Computed values

According to DFT (r2SCAN), trigonal ordered Ga0.75Al0.25P0.5As0.5 (P3m1) (uniaxially strained by +2.4% along [1-100]) has a volume per atom of 21.8 Å^3/atom.